Computed values

- hydroxylated α-cristobalite SiO2(101) (single silanols, 4.9 OH/nm²), band of the rock of CH3 bonded to C (mixed with the skeletal bend at N bonded to two C and Hf; the 7th highest in wavenumber of 7 such; one mode per cell) at the reacting site after the step O-H* + Hf(NEt2)4 → O-Hf(NEt2)3* + HNEt2, 1.6 nm² cell: r2SCAN+rVV10 (remark: the product may have lower forms; less sure, as it couples to atoms that were held) portion of the band attributable to the stated motion 41 %
- rearranged form of fluorinated wurtzite ZnO(10-10), with F, recoil ejection of F from the surface, kick along the outward normal to the F atom, which has 2 F-Zn bonds to the surface and is outermost, 1.34 nm² cell at 0 K: r2SCAN+rVV10 on r2SCAN geometries (remark: not checked against measurements) unrelaxed removal energy of neutral F (all atoms fixed) 5.59 eV
- amorphous In-Ga oxide (In:Ga = 1:1), O atom (bonded to 3 In at 2.10 to 2.18 Å), defect-free, quenched sample 7: r2SCAN with semicore states (remark: such values missed their lab check; a learned potential made the glass) C_Q(¹⁷O) 5.73 MHz
- amorphous oxide of Ga and Zn in the atomic ratio 1:1, O atom (neighbours Ga at 1.83 Å (which has 4 O), Ga at 1.83 Å (4 O), Zn at 1.95 Å (4 O)), defect-free, quenched sample 5, 1 eV broadening, energy scale calibrated to ZnO's measured peak: r2SCAN with half a core hole (remark: such values missed their lab check; a learned potential made the glass) O K-edge absorption onset at a cross section of 0.25 Mb 533.01 eV, spectral centroid Ec of the oxygen K-edge absorption in the range 528 to 548 eV 539.23 eV, energy position of peak 1 of 2 in the O K-edge X-ray absorption near-edge structure 537.3 eV, O K-edge absorption peak energy (2nd of 2 peaks) 544.8 eV
- a-Ga2O3, O atom (bonded to 4 Ga; 3.25 Å from the defect) at an O vacancy holding one H (charge -1; as H on metal; the missing O was bonded to 3 Ga; nearest metals Ga at 2.0 Å, Ga at 2.0 Å, Ga at 2.6 Å, Ga at 2.7 Å and Ga at 3.0 Å): DFT (r2SCAN) (remark: such values missed their lab check; a learned potential made the glass; metals trap two of the electrons) C_Q(¹⁷O) 2.43 MHz, ηQ 0.88
- product complex (PC) of the gas-phase protolysis reaction PtF6 + (CH3)3CNH2 → Pt((CH3)3CNH)F5 + HF, triplet: r2SCAN-D4//ωB97X-D3(BJ) (remark: not checked against measurements; strong spin-orbit coupling is left out) ΔH(298 K) relative to separated reactants -246.4 kJ mol⁻¹
- Ruddlesden-Popper Sr4Ti3O10 with 1 La_Sr + 1 Sc_Ti in a supercell of 2 formula units, lowest arrangement found, stress-free, space group P1, the ideal Ruddlesden-Popper cell's axes a ≤ b, single domain at 0 K and fixed strain: DFT-LDA (remark: the same calculation in r2SCAN+rVV10 missed its lab check; the Ruddlesden-Popper cell can't hold tilts that may lower it; the cell is polar, so this may be a frozen ferroelectric's response) secant permittivity along a between ±1 MV/cm 93.1, dielectric polarisation induced along a by a 1 MV cm⁻¹ field in the lower-permittivity sense 7.86 μC/cm2, energy-storage density W at E = 1 MV/cm (E ∥ a, stiffer sense) 3.73 J/cm³, electric-field-induced polarisation at 1 MV/cm along the softer of the ±a directions 8.46 μC/cm2, energy storage density at 1 MV/cm along the a axis, in the softer sense 4.15 J/cm³
- ordered Hf0.5Zr0.5O2 (space group Pc), tantalum at the hafnium position (Ta_{Hf}), polar orthorhombic phase, Hf and Zr in alternate (001) planes, charge -2, spin 1/2, about C1 symmetry, nucleus: Zr with 7 O at 2.04 to 2.25 Å, 3.4 Å from the atom with the most spin: r2SCAN on HSE06 geometries (remark: this charge is never the stable one) atomic spin population (Voronoi partitioning) 0.017 electrons
- initially bare bixbyite Y2O3(111) surface at an adsorbed HBr coverage of 3.1 nm⁻², removal of one surface atom as H2O(g), 1.94 nm² cell: HSE06//r2SCAN+rVV10 (remark: not checked against measurements; a rebuilt layer, which a real surface needn't reach; an upper bound) E_removal (easiest site found, any ligands from the surface) 1.63 eV
- CH3CH2OH* dissociation into CH2CH2OH* + H* on the Rh(111) surface at an acac coverage of 1.9 nm⁻², 1.57 nm² cell, acac: acetylacetonate: optB88-vdW//rev-vdW-DF2 (remark: the same calculation in rev-vdW-DF2 missed its lab check on clean surfaces' barriers) Ea from the adsorbed reactant 0.83 eV, reverse barrier referenced to the products adsorbed separately 0.76 eV
- first transition state in the aqueous cleavage of the Si-C bond of SiF3-CH=CH2 (a cluster model of a low-k film, as made or after a plasma) by HF, 3 further explicit waters, etchant at 1 mol/L, associative path; at this point: Si-F forms and H transfer: B3LYP-D4/C-PCM Si(central)–C(leaving) bond length 1.829 Å, magnitude of the imaginary vibrational frequency 179 cm^-1, interatomic distance r(Si-F) for the developing bond 2.373 Å, entering group–reaction centre–leaving group angle 81 °
- the aqueous reaction CH3C(O)OOH + SiF3(SiF3) → CH3COOH + SiF3(OSiF3), undissociated molecules at 1 mol/L in pure water, no explicit solvent: DLPNO-CCSD(T)/CBS//B3LYP-D4 plus ωB97M-V/SMD solvation (remark: checked against only a few measurements) Gibbs free energy of reaction at 25 °C -600.6 kJ mol⁻¹
- CaF2 (space group Fm-3m), complex formed by oxygen at the fluorine position and oxygen at the fluorine position (O_{F}–O_{F}), in its lowest form at each charge: DFT (r2SCAN) (remark: the supercell may bias an open shell's anisotropy; not checked against measurements) lowest principal value of the elastic dipole tensor for q = +1, EF = E_VBM (positive = expansive) 0.8 eV, middle principal elastic dipole moment at charge +1, Fermi level at VBM (sign convention: positive expands the crystal) 4.0 eV, largest elastic dipole eigenvalue at charge +1, Fermi energy at the valence-band maximum (positive if the lattice expands) 7.4 eV
- Si(100)-(2×1) with the dangling bond of each dimer atom saturated by H, band of the C-C stretch of CH bonded to two C (mixed with the Si-C stretch of C bonded to two C and Si; bend of CH bonded to two C; the 4th highest in wavenumber of 4 such; one mode per cell) at the reacting site after the step Si-H* + SiPh(OMe)3 → Si-SiPh(OMe)2* + MeOH, 1.2 nm² cell: DFT (PBEsol) (remark: not checked against measurements; the product may have lower forms) infrared intensity I⊥ (per cell, field perpendicular to the surface plane) 8.2 km/mol
- amorphous In-Ga oxide (In:Ga = 2:1), O atom (bonded to 2 In and 2 Ga; 2.64 Å from the defect) at an O vacancy (charge +2; the missing O was bonded to 3 Ga; nearest metals Ga at 2.2 Å, Ga at 2.5 Å, Ga at 2.6 Å, Ga at 2.8 Å and Ga at 3.1 Å): LAK on r2SCAN geometries (remark: such values missed their lab check; a learned potential made the glass; the structure isn't a minimum in HSE06) C_Q(¹⁷O) 2.77 MHz
- free-standing (100) slab of polar orthorhombic (Pca21) ZrO2 with 6 cation layers, polar axis c, 1×2 cell, bare, doped with 2 Nd for Zr and 1 O vacancy per 51 Å² cell, dopants in the second cation layer: PBEsol on r2SCAN+rVV10 geometries (remark: not checked against measurements) Nd substitution energy, hexagonal Nd2O3 consumed and monoclinic ZrO2 produced 0.526 eV per Nd, change in vacuum-level discontinuity on dopant incorporation (surface near the dopants minus remote surface) -0.62 eV
- Cl-modified Cu(110) (8.4 Cl nm⁻² added to the bare surface), recoil ejection of CuCl from the surface, kick along the outward normal to the group CuCl as a whole with ligands that it shared with its neighbours, which has 7 Cu-Cu, 1 Cu-Cl and 2 Cl-Cu bonds to the surface and whose Cu lies 1.82 Å below the highest atom, 0.72 nm² cell at 0 K, one trajectory after a recoil of 5.587 eV: r2SCAN molecular dynamics outward z-displacement of CuCl at time 141.97 fs 3.55 Å, outward z-displacement of CuCl at time 167.93 fs 4.00 Å, outward z-displacement of CuCl at time 203.66 fs 4.53 Å, outward z-displacement of CuCl at time 243.84 fs 5.04 Å
- the reactant complex of the gas-phase ligand exchange PtCl2(CO)2 + In(CH3)3 → Pt(CH3)Cl(CO)2 + In(CH3)2Cl, singlet: ωB97M-V//ωB97X-D3(BJ) (remark: not checked against measurements) ΔH(298 K) relative to separated reactants -37.5 kJ mol⁻¹
- monoclinic ZrO2, complex formed by germanium at the zirconium position and an oxygen vacancy (Ge_{Zr}–V_{O}), charge -1, spin 1/2, on the O site with 3 Zr at a mean 2.09 Å, about C1 symmetry, nucleus: O with 3 Zr at 2.07 to 2.16 Å, 2.93 Å from the atom with the most spin: r2SCAN on HSE06 geometries (remark: in a test radical the isotropic part was over 25% off the all-electron value) isotropic hyperfine interaction with the oxygen-17 nucleus -16.1 MHz, axial component of the ¹⁷O hyperfine tensor, (A∥ − A_iso)/2 -2.29 MHz
- reaction WH2Cp2(g) + 4 H2(g) → W(s) + 5 C2H4(g): r2SCAN+rVV10//rev-vdW-DF2 (remark: this method missed its lab check, putting depositions too far uphill) reaction energy (electronic) -0.53 eV, ΔrG at 200 °C, pi = 1 bar for every gas -0.75 eV, ΔrG at 300 °C, pi = 1 bar for every gas -0.92 eV, ΔrG at 400 °C, pi = 1 bar for every gas -1.08 eV
- pristine cobalt (0001) substrate, surface Co atom (bonded to 9 Co, and to Al of the adsorbate; 0.1 Å above the adsorbate-free surface's top heavy atom; one of 2 alike) beside intact adsorbed AlEt3, coverage 1.19 per nm²: r2SCAN on r2SCAN+rVV10 geometries (remark: partly dissociated, with a bond stretched by over 18%; at best metastable, as a reacted form is lower) ground-state partial charge on Co from Bader analysis -0.04 e, Bader atomic charge q(Co) in the core-hole final state, hole charge counted -0.10 e, Co local magnetic moment (spin part, ground state) 1.78 Bohr magnetons, μ_spin(Co) with the core hole 0.48 Bohr magnetons, range of initial-state Co 2p3/2 core-level shifts among like atoms (max − min) 0.06 eV
- CdSe:Al (wurtzite, P63mc) with Al_Cd on 6.25% of the Cd sublattice, 1.1×10²¹ cm⁻³, periodic array of neutral dopants, at the undoped r2SCAN+rVV10 lattice, no spin-orbit coupling: TASK on r2SCAN geometries (remark: not checked against measurements) calculated intrinsic band gap of the host material 2.083 eV
- free-standing (100) slab of polar orthorhombic (Pca21) HfO2 with 6 cation layers, polar axis c, with 1 × (O replaced by 2 F) on each face per 25 Å² cell: HSE06 on r2SCAN+rVV10 geometries (remark: not checked against measurements; the bare film is only metastable) formation energy of the F-substituted slab from the clean slab and HF with loss of H2O, per O replaced by 2 F (negative if favourable) -2.421 eV, Δ(E_vac − E_VBM) relative to the bare film (bulk VBM, mean of the two faces) 0.31 eV
- AlN(10-10) clean surface, reaction SiH3(NiPr2) → SiH3* + NiPr2* (dissociative adsorption), 0.93 nm² cell: ωB97M-V//r2SCAN+rVV10 (remark: not checked against measurements) E_ads of the unreacted molecule (negative = bound) -1.79 eV, reaction energy from separated reactants to product -2.34 eV, energy of the product at the best site found, relative to the separated reactants -3.22 eV